{"formula": "InAl₃AsBi₃", "sg": "Amm2, orthorhombic", "xc": "PBEsol", "remark": "without LO-TO splitting", "highest Γ-point phonon frequency [1/cm]": 317}